DFT results

Within r2SCAN+rVV10, the reaction Si-H* + RuO4 → Si-(RuO4·H)* on β-Si3N4(0001) with 6.0 Si-H and 6.0 NH per nm² (1.50 nm² cell) is found to have a Bader charge of the reacting Si atom at the transition state of 3.08 e and a Bader charge of the reacting H atom at the transition state of -0.40 e.